DFT results

Task: estimate the r2SCAN result for cesium barium antimonide (CsBaSb) (P4/nmm).
Answer: ΔE_f -0.97 eV/atom

Q: What does r2SCAN give for WCu5Al4 intermetallic (P4/mmm)?
A: The ΔE_f is -0.08 eV/atom.

Task: estimate the HSE06 result for MgScPdSn intermetallic (F-43m).
Answer: ΔE_f -0.70 eV/atom

Task: estimate the PET-OMat-S (machine-learned potential) result for Sc2LaNi intermetallic (P4mm).
Answer: ΔE_f -0.11 eV/atom

Q: What does PBEsol give for silver indium gallium oxide (Ag3In2GaO6) (C2/m)?
A: The ΔE_f is -1.14 eV/atom.

Q: What does LDA give for hafnium tantalum vanadium carbide (HfTa2V3C6) (P4/mmm) (remark: doubtful: it includes the strain energy of another functional's geometry)?
A: The ΔE_f is -0.54 eV/atom.

Q: What does MACE-MPA-0 (machine-learned potential) give for Ag4Ge2Te5S (Cm)?
A: The ΔE_f is -0.12 eV/atom.

Q: What does LDA give for niobium cobalt silicide (NbCoSi) (F-43m)?
A: The ΔE_f is -0.75 eV/atom.

In experiments on CuTlSe2 (I-42d), the formation enthalpy is -97.91 kJ/mol (298 K, EMF).
Q: What does rVV10 give for chalcopyrite CuTlSe2?
A: The ΔE_f is -0.19 eV/atom.

Q: What does PBEsol give for AuInAg2 (P4mm)?
A: The ΔE_f is -0.07 eV/atom.

Q: What does r2SCAN give for In6P5Sb (C222)?
A: The ΔE_f is -0.33 eV/atom.

Q: What does PET-MAD-S 1.6 (machine-learned potential) give for Ta4P4TeSe3 (C2)?
A: The ΔE_f is -0.69 eV/atom.